* intermetallic CaAuZn₃(100) surface (I4mm, no. 107), 4.1 Å film: r²SCAN γ_surf 0.95 J m⁻²
* Al₂SiTe(110) surface (I4̄2d, no. 122), 6.3 Å film: HISS theoretical minimum vertical band gap 0.645 eV
* magnesium cobalt chromium sulfide MgCoCrS₄ (Imma, no. 74), aluminum-for-chromium substitution (Al_Cr), 1 in 4: r²SCAN lattice parameter a 7.035 Å, lattice parameter b 7.065 Å, c-axis length 9.985 Å, ⟨dNN⟩ (dopant site, 6-fold coordination) 2.398 Å, change in cell volume per atom -0.018 %
* intermetallic NbNi₂Al (P4/mmm, no. 123): r²SCAN enthalpy of formation -0.44 eV per atom
* ZrCoSi3 (Cmmm): r²SCAN enthalpy of formation -0.63 eV per atom
* K7NbAs4 (Pmn21), neutral K vacancy (9-fold site), 24-atom cell: PBEsol net spin magnetization integrated over the cell 1 Bohr magnetons, largest local magnetic moment (spin contribution) 0.153 Bohr magnetons
* Pb₂Ti₄O₉ClF (Cm, no. 8): LDA cell volume per atom 13.1 Å³ per atom
* intermetallic NbVAl₂ (P4/mmm, no. 123): MACE-MPA-0 (machine-learned potential) (remark: doubtful: the cell is unstable against strain in DFT) stiffness matrix element C44 96.02 GPa, Poisson's ratio (Hill) 0.359
* intermetallic Ag₅Cu₄(101̄0) surface (P31m, no. 157), 4.1 Å film: PET-MAD-S 1.6 (machine-learned potential) γ_surf 1.28 J m⁻²
* intermetallic Zr₆VGa₂, thin film exposing the (101̄0) face, about 13 Å thick (on the ordered crystal's own axes), with Al for the outermost Ga: PBEsol work function φ 3.71 eV
* Tl2Cu2SnSe4 (Fmm2), (110) surface, 4.0 Å film: SOGGA VBM depth below vacuum 5.11 eV
* ordered PbSe₀.₃₇₅Te₀.₆₂₅ (Pmm2, no. 25), neutral tellurium vacancy (V_Te) (site 1 of 3), 32-atom cell: HSE06 mean outward relaxation of the nearest neighbours around the defect -0.127 Å, maximum host-atom displacement 0.396 Å